With r²SCAN, we obtain for Ba2 O6 Sn1 Ti1 (space group Fm-3m) (T = 300 K) a phonon frequency at 50% of cumulative κ_lat (grain size 100 nm) of 105 cm-1 and a phonon frequency at 90% of cumulative κ_lat (grain size 100 nm) of 307 cm-1.

With r²SCAN, we obtain for La2 O6 Pt1 Zn1 (space group P21/c) (T = 600 K) a phonon frequency at 50% of cumulative κ_lat (grain size 100 nm) of 61 cm-1 and a phonon frequency at 90% of cumulative κ_lat (grain size 100 nm) of 276 cm-1.

Calculations on CmHCl2 (space group R3m) (T = 600 K) with r2SCAN+rVV10 yield a phonon frequency at 50% of cumulative κ_lat (grain size 100 nm) of 63 cm-1 and a phonon frequency at 90% of cumulative κ_lat (grain size 100 nm) of 115 cm-1.

Calculations on Ca3In2As4 (space group Pnnm) (at 600 K) with r2SCAN+rVV10 yield a phonon frequency at 50% of cumulative κ_lat (grain size 100 nm) of 49 cm-1 and a phonon frequency at 90% of cumulative κ_lat (grain size 100 nm) of 170 cm-1.

With r²SCAN, we obtain for tellurium(VI) oxide (TeO3) (space group Pnna) (T = 300 K) a phonon frequency at 50% of cumulative κ_lat (grain size 100 nm) of 85 cm-1 and a phonon frequency at 90% of cumulative κ_lat (grain size 100 nm) of 219 cm-1.

Calculations on Ca2 O8 Pt3 (space group R-3m) (T = 600 K) with r²SCAN yield a phonon frequency at 50% of cumulative κ_lat (grain size 100 nm) of 86 cm-1 and a phonon frequency at 90% of cumulative κ_lat (grain size 100 nm) of 220 cm-1.

Calculations on Ba2 S2 Se2 Zr1 (space group I4/mmm) (T = 300 K) with r2SCAN+rVV10 yield a phonon frequency at 50% of cumulative κ_lat (grain size 100 nm) of 102 cm-1 and a phonon frequency at 90% of cumulative κ_lat (grain size 100 nm) of 204 cm-1.

With r2SCAN+rVV10, we obtain for As6 Sn2 Sr5 (space group Pbam) (T = 300 K) a phonon frequency at 50% of cumulative κ_lat (grain size 100 nm) of 50 cm-1 and a phonon frequency at 90% of cumulative κ_lat (grain size 100 nm) of 112 cm-1.

Calculations on Al10 Ba3 O20 Ti1 (space group C2/m) (T = 600 K) with r²SCAN yield a phonon frequency at 50% of cumulative κ_lat (grain size 100 nm) of 81 cm-1 and a phonon frequency at 90% of cumulative κ_lat (grain size 100 nm) of 460 cm-1.

With r²SCAN, we obtain for La2 Mg1 O2 Se2 (space group P-4m2) (T = 600 K) a phonon frequency at 50% of cumulative κ_lat (grain size 100 nm) of 83 cm-1 and a phonon frequency at 90% of cumulative κ_lat (grain size 100 nm) of 357 cm-1.

With r2SCAN+U, we obtain for Ni1 O6 Pb1 Sr3 (space group R-3c) (T = 600 K) a phonon frequency at 50% of cumulative κ_lat (grain size 100 nm) of 65 cm-1 and a phonon frequency at 90% of cumulative κ_lat (grain size 100 nm) of 215 cm-1.

Calculations on GdWO4Cl (space group C2/m) (at 300 K) with r²SCAN yield a phonon frequency at 50% of cumulative κ_lat (grain size 100 nm) of 44 cm-1 and a phonon frequency at 90% of cumulative κ_lat (grain size 100 nm) of 227 cm-1.

With r²SCAN, we obtain for orthorhombic distrontium germanide (space group Pnma) (T = 300 K) a phonon frequency at 50% of cumulative κ_lat (grain size 100 nm) of 48 cm-1 and a phonon frequency at 90% of cumulative κ_lat (grain size 100 nm) of 118 cm-1.

With r2SCAN+rVV10, we obtain for Cu2 Mg1 S1 Si1 Te3 (space group Cm) (T = 300 K) a phonon frequency at 50% of cumulative κ_lat (grain size 100 nm) of 42 cm-1 and a phonon frequency at 90% of cumulative κ_lat (grain size 100 nm) of 90 cm-1.

With r²SCAN, we obtain for Ga1 S3 Sr1 (space group P-1) (T = 600 K) a phonon frequency at 50% of cumulative κ_lat (grain size 100 nm) of 43 cm-1 and a phonon frequency at 90% of cumulative κ_lat (grain size 100 nm) of 123 cm-1.

With r²SCAN, we obtain for MnRhTiSe4 (space group Cm) (at 600 K) a phonon frequency at 50% of cumulative κ_lat (grain size 100 nm) of 53 cm-1 and a phonon frequency at 90% of cumulative κ_lat (grain size 100 nm) of 118 cm-1.

With r2SCAN+rVV10, we obtain for Sc1 Te2 Tl1 (space group R-3m) (T = 300 K) a phonon frequency at 50% of cumulative κ_lat (grain size 100 nm) of 38 cm-1 and a phonon frequency at 90% of cumulative κ_lat (grain size 100 nm) of 188 cm-1.

With r²SCAN, we obtain for Cu1 La3 O2 S3 (space group Pnma) (T = 300 K) a phonon frequency at 50% of cumulative κ_lat (grain size 100 nm) of 55 cm-1 and a phonon frequency at 90% of cumulative κ_lat (grain size 100 nm) of 156 cm-1.

Calculations on AgMg2AlS4 (space group I-42m) (at 300 K) with r²SCAN yield a phonon frequency at 50% of cumulative κ_lat (grain size 100 nm) of 94 cm-1 and a phonon frequency at 90% of cumulative κ_lat (grain size 100 nm) of 229 cm-1.

With r²SCAN, we obtain for Mg2 O6 Ru1 Zn1 (space group R3) (T = 300 K) a phonon frequency at 50% of cumulative κ_lat (grain size 100 nm) of 72 cm-1 and a phonon frequency at 90% of cumulative κ_lat (grain size 100 nm) of 226 cm-1.

Calculations on As2 Co1 O4 (space group P42/m) (T = 600 K) with r2SCAN+U yield a phonon frequency at 50% of cumulative κ_lat (grain size 100 nm) of 55 cm-1 and a phonon frequency at 90% of cumulative κ_lat (grain size 100 nm) of 268 cm-1.

Calculations on F6 Mn2 Sr1 (space group P-31m) (T = 300 K) with r2SCAN+U yield a phonon frequency at 50% of cumulative κ_lat (grain size 100 nm) of 59 cm-1 and a phonon frequency at 90% of cumulative κ_lat (grain size 100 nm) of 174 cm-1.

Calculations on Ge1 O3 Sn1 (space group C2/c) (T = 300 K) with r²SCAN yield a phonon frequency at 50% of cumulative κ_lat (grain size 100 nm) of 63 cm-1 and a phonon frequency at 90% of cumulative κ_lat (grain size 100 nm) of 306 cm-1.

Calculations on Pd1 Pt1 S2 (space group Pmmm) (T = 600 K) with r²SCAN yield a phonon frequency at 50% of cumulative κ_lat (grain size 100 nm) of 84 cm-1 and a phonon frequency at 90% of cumulative κ_lat (grain size 100 nm) of 158 cm-1.

Calculations on Al1 La3 Se7 V1 (space group P63) (T = 300 K) with r2SCAN+rVV10 yield a phonon frequency at 50% of cumulative κ_lat (grain size 100 nm) of 38 cm-1 and a phonon frequency at 90% of cumulative κ_lat (grain size 100 nm) of 114 cm-1.

With r²SCAN, we obtain for barium nitridoborate (Ba3B2N4) (space group P212121) (T = 300 K) a phonon frequency at 50% of cumulative κ_lat (grain size 100 nm) of 39 cm-1 and a phonon frequency at 90% of cumulative κ_lat (grain size 100 nm) of 109 cm-1.

Calculations on Be1 Te4 Zn3 (space group P-43m) (T = 600 K) with r2SCAN+rVV10 yield a phonon frequency at 50% of cumulative κ_lat (grain size 100 nm) of 50 cm-1 and a phonon frequency at 90% of cumulative κ_lat (grain size 100 nm) of 90 cm-1.

With r2SCAN+U, we obtain for Sr3MnTiO7 (space group I4mm) (at 600 K) a phonon frequency at 50% of cumulative κ_lat (grain size 100 nm) of 118 cm-1 and a phonon frequency at 90% of cumulative κ_lat (grain size 100 nm) of 394 cm-1.

Calculations on Ag1 As3 Sn2 (space group Cc) (T = 600 K) with r2SCAN+rVV10 yield a phonon frequency at 50% of cumulative κ_lat (grain size 100 nm) of 32 cm-1 and a phonon frequency at 90% of cumulative κ_lat (grain size 100 nm) of 96 cm-1.

With r²SCAN, we obtain for Cs3P6N11 (space group P4132) (at 300 K) a phonon frequency at 50% of cumulative κ_lat (grain size 100 nm) of 172 cm-1 and a phonon frequency at 90% of cumulative κ_lat (grain size 100 nm) of 513 cm-1.

With r2SCAN+rVV10, we obtain for Ba1 In2 Te4 (space group Cccm) (T = 300 K) a phonon frequency at 50% of cumulative κ_lat (grain size 100 nm) of 32 cm-1 and a phonon frequency at 90% of cumulative κ_lat (grain size 100 nm) of 83 cm-1.

With r²SCAN, we obtain for Ge2 O7 Sr1 Ti1 (space group C2) (T = 300 K) a phonon frequency at 50% of cumulative κ_lat (grain size 100 nm) of 96 cm-1 and a phonon frequency at 90% of cumulative κ_lat (grain size 100 nm) of 309 cm-1.